Calculated properties

compound & space group & case & theory & remark & result \\
\hline
hexagonal Ta$_2$RuAl$_3$ & #194 & (10$\bar{1}$0) surface, 8.8 Å film & DFT (r2SCAN) & - & mean distance to the closest neighbouring atom 2.610 Å; extent of the slab's atomic coordinates along the surface normal 7.718 Å; shortest nearest-neighbor distance 2.466 Å \\
Ba2Cu3O5 & Cmmm & (100) surface, 7.9 Å film & DFT (r2SCAN) & - & density of states within about 0.2 eV of the Fermi energy 0.745 states/eV per atom \\
tetragonal V$_2$Mo & #139 & (1 1 0) surface, 8.5 Å film & hybrid DFT (HSE06) & doubtful: it includes the strain energy of another functional's geometry & specific surface energy 2.7 J m-2 \\
reidite (zirconium silicate) & - & point defect $\mathrm{La_{Zr}}$, 1 in 4 & r2SCAN+D3(BJ) & - & total spin magnetic moment of the cell 1 μB; highest spin moment of any atom 0.204 μB \\
hexagonal molybdenum mononitride (MoN) & #194 & point defect $\mathrm{Lu_{Mo}}$ (site 1 of 2), 6.25% Lu & DFT (r2SCAN) & - & lattice parameter a 2.863 Å; unit cell dimension c 11.43 Å; average bond length at the dopant site (6 nearest neighbors) 2.284 Å; relative change in volume per atom 1.555 % \\
trigonal TaPtSe$_2$Te$_2$ & #164 & point defect $\mathrm{As_{Se}}$, 1 in 8 & BEEF-vdW & - & ΔE$_{sub}$ 0.4 eV \\
rhombohedral Ba$_2$PrSbO$_6$ & #148 & - & PBEsol+U & - & highest spin moment of any atom 1.890 μB \\
monoclinic Ga$_3$Al$_3$P$_5$Sb & #8 & neutral point defect $\mathrm{v_{P}}$ (site 2 of 5), 36-atom cell & DFT (PBEsol) & - & average nearest-neighbor outward relaxation at the defect site -0.130 Å; maximum atomic displacement in the host lattice 0.527 Å \\
orthorhombic Ca$_3$ScNBi$_2$ & #71 & - & GAM & - & calculated bandgap energy 0.0 eV \\
hexagonal scandium monoselenide (ScSe) & #194 & neutral point defect $\mathrm{v_{Sc}}$, 32-atom cell & SG4 & - & density of states within about 0.4 eV of the Fermi energy 0.437 states/eV per atom \\
tetragonal manganese disilicide (MnSi$_2$) & #139 & (0 0 1) surface, 7.3 Å film & SevenNet-0 (machine-learned potential) & - & specific surface energy 1.4 J m-2 \\
orthorhombic ordered Rb$_{0.5}$K$_{0.5}$C & #62 & (0 1 0) surface, 5.7 Å film & DFT (LDA) & - & EA 1.1 eV \\
Ir2Sn3 & C2/c & (110) surface, 10.3 Å film & BLYP & - & density of states within about 0.2 eV of the Fermi energy 0.480 states/eV per atom \\
monoclinic RbKMoCl$_4$Br$_2$ & #5 & - & hybrid DFT (HSE06) & - & calculated bandgap energy 1.4 eV \\
Bi3SbS2Te4 & Pm & sheet, 2 layers & rVV10 & doubtful & EA 4.7 eV \\
Nb5CoRu5Pt & Imm2 & - & SevenNet-0 (machine-learned potential) & doubtful: it relaxed to a cell whose proportions differ from the given one's by over 8% & cell volume per atom 16 Å³ per atom \\
NbPtSi & Pnma & (001) surface, 3.7 Å film & hybrid DFT (HSE06) & doubtful: it includes the strain energy of another functional's geometry & specific surface energy 2.2 J m-2 \\
monoclinic disodium cyanamide (Na$_2$CN$_2$) & #12 & (0 1 0) surface, 19.8 Å film & DFT (r2SCAN) & - & EA 1.0 eV \\
Bi$_3$Te$_4$ & - & point defect $\mathrm{I_{Te}}$ (6-fold site) in a sheet, 25% I & hybrid DFT (HSE06) & doubtful & work function Φ 4.4 eV \\
tetragonal AuAl & #140 & (1 1 0) surface, 12.3 Å film & hybrid DFT (HSE06) & doubtful & density of states within about 0.2 eV of the Fermi energy 0.273 states/eV per atom \\
orthorhombic Ca$_2$AgIn & #51 & (0 0 1) surface, 10.5 Å film & hybrid DFT (HSE06) & - & calculated bandgap energy 0.0 eV \\
hexagonal Mo$_2$CSi & #187 & point defect $\mathrm{Nb_{Mo}}$, 1 in 18 & DFT (r2SCAN) & - & ΔE$_{sub}$ -0.3 eV \\
monoclinic Mg$_5$In$_2$Sn$_2$ & #12 & (0 0 1) surface, 6.2 Å film & r2SCAN+SOC & doubtful: it includes the strain energy of another functional's geometry & specific surface energy 0.6 J m-2 \\
L10 titanium aluminide & - & point defect $\mathrm{Sb_{Ti}}$, 1 in 16 & hybrid DFT (HSE06) & - & density of states within about 0.4 eV of the Fermi energy 0.528 states/eV per atom \\
monoclinic Y$_6$GaTe$_5$ & #12 & neutral point defect $\mathrm{v_{Y}}$ (site 2 of 2), 36-atom cell & DFT (r2SCAN) & - & average nearest-neighbor outward relaxation at the defect site -0.013 Å; maximum atomic displacement in the host lattice 0.054 Å \\
tetragonal ZrAuAl$_2$ & #123 & neutral point defect $\mathrm{v_{Au}}$, 32-atom cell & DFT (PBEsol) & - & density of states within about 0.4 eV of the Fermi energy 0.453 states/eV per atom \\
tetragonal U$_2$Ni$_2$In & #127 & - & DFT (r2SCAN) & doubtful & cell volume per atom 20 Å³ per atom \\
tetragonal AcZnAsO & #129 & (1 0 0) surface, 8.3 Å film & MACE-MPA-0 (machine-learned potential) & - & specific surface energy 0.8 J m-2 \\
rhombohedral polonium (Po) & #166 & - & DFT (r2SCAN) & doubtful & density of states within about 0.2 eV of the Fermi energy 0.567 states/eV per atom; average v$_F$ 16.67 10⁵ m/s \\
Ta$_2$NbRu$_2$Cu & - & thin (110)-oriented layer, about 8 Å thick, with Co for the outermost Ru & DFT (r2SCAN) & - & work function Φ 4.1 eV \\
trigonal LaH$_6$P$_3$O$_{12}$ & #143 & point defect $\mathrm{Si_{P}}$, 1 in 9 & hybrid DFT (HSE06) & - & calculated maximum bandgap in the neighbourhood of the Fermi energy 5.121 eV; calculated HOMO-LUMO gap 2.087 eV; total spin magnetic moment of the cell 1 μB; highest spin moment of any atom 0.443 μB \\
orthorhombic GeSiCSn & #25 & (0 1 0) surface, 13.2 Å film & r2SCAN+D3(BJ) & - & density of states within about 0.2 eV of the Fermi energy 0.196 states/eV per atom \\